Computed values

[HISS] NaGaO2, (010) film, about 7 Å thick, with Cu for the outermost Na: electron affinity (EA) = 3.3 eV